Simulation summary

At the DFT (r2SCAN) level, CaGeN2 (I-42d) shows a shear modulus G of 55 GPa and a Young's modulus E of 144 GPa.
At the DFT (r2SCAN) level, Pt₄Al intermetallic (I4/m) shows a shear modulus G of 49 GPa and a Young's modulus E of 137 GPa.
At the r2SCAN+U level, KCu7W8O32 (C2) shows a shear modulus G of 38 GPa and a Young's modulus E of 104 GPa.
At the DFT (r2SCAN) level, Zr5Al13Ge2 (C2/m) shows a shear modulus G of 93 GPa and a Young's modulus E of 218 GPa.
According to DFT (r2SCAN), the magnesium aluminum oxide MgAl₂₈O₄₂ (P3) has a shear modulus G of 137 GPa and a Young's modulus E of 343 GPa.
According to r2SCAN+rVV10, the potassium sodium barium oxide K₅Na₁₃Ba₉O₁₈ (P31m) has a shear modulus G of 29 GPa and a Young's modulus E of 72 GPa.
At the DFT (r2SCAN) level, the tungsten molybdenum oxide WMoO₆ (Pc) shows a shear modulus G of 41 GPa and a Young's modulus E of 93 GPa.
At the DFT (r2SCAN) level, Li7Hf14N18 (P-31m) shows a shear modulus G of 158 GPa and a Young's modulus E of 374 GPa.
According to r2SCAN+rVV10, Ge₂TeSe (R-3m) has a shear modulus G of 49 GPa and a Young's modulus E of 114 GPa.
At the DFT (r2SCAN) level, the magnesium manganese nitride MgMn₄N₅ (P1) shows a shear modulus G of 50 GPa and a Young's modulus E of 134 GPa.
According to r2SCAN+D4, La₄O₄Te (I4/mmm) has a shear modulus G of 25 GPa and a Young's modulus E of 65 GPa.
At the DFT (LDA) level, the strontium nickel rhodium arsenide SrNi₃Rh₃As₄ (P-6m2) shows a shear modulus G of 67 GPa and a Young's modulus E of 179 GPa.
At the DFT (r2SCAN) level, the lead gallium fluoride PbGaF₇ (P3₁21) shows a shear modulus G of 20 GPa and a Young's modulus E of 48 GPa.
At the DFT (r2SCAN) level, NaLa(CN₂)₂ (I422) shows a shear modulus G of 38 GPa and a Young's modulus E of 100 GPa.
At the DFT (PBEsol) level, Ti4Nb4Pt9 (I4mm) shows a shear modulus G of 105 GPa and a Young's modulus E of 275 GPa.
At the DFT (r2SCAN) level, NaTi2TaC2O2 (R-3m) shows a shear modulus G of 131 GPa and a Young's modulus E of 318 GPa.
At the r2SCAN+rVV10 level, ZnSbO3F (Pca21) shows a shear modulus G of 62 GPa and a Young's modulus E of 164 GPa.
At the DFT (r2SCAN) level, the nickel aluminum selenide Ni₄Al₇Se₂ (R-3m) shows a shear modulus G of 54 GPa and a Young's modulus E of 137 GPa.
At the r2SCAN+rVV10 level, Mg₅TeSe₂S₂ (I-4m2) shows a shear modulus G of 17 GPa and a Young's modulus E of 46 GPa.
According to r2SCAN+rVV10, Cu₂InBS₄ (I-4) has a shear modulus G of 39 GPa and a Young's modulus E of 103 GPa.
According to r2SCAN+U, the copper beryllium oxide Cu₂Be₃O₅ (I-4m2) has a shear modulus G of 76 GPa and a Young's modulus E of 202 GPa.
According to DFT (r2SCAN), the gallium aluminum nitride GaAl₃N₄ (P6₃mc) has a shear modulus G of 127 GPa and a Young's modulus E of 317 GPa.
At the DFT (r2SCAN) level, MoTeSe (Pnnm) shows a shear modulus G of 22 GPa and a Young's modulus E of 52 GPa.
According to DFT (r2SCAN), Lu₂BiSc(BO₃)₄ (P1) has a shear modulus G of 46 GPa and a Young's modulus E of 120 GPa.